Simulation summary

compound & system & method & remark & overall ΔE per removed atom [eV] \\
\hline
fluorinated α-Al2O3 (0001) surface with an F coverage of 15.3 nm⁻² & reaction Al* + 3 F* + 3 CH3COOH(g) → Al vacancy + Al(CH3COO)3(g) + 3 HF(g) at a top Al atom (originally bonded to 3 O and 3 F), 1.37 nm² cell & rev-vdW-DF2//r2SCAN+rVV10 & r2SCAN+rVV10 missed its lab check on which materials etch & 3.78 \\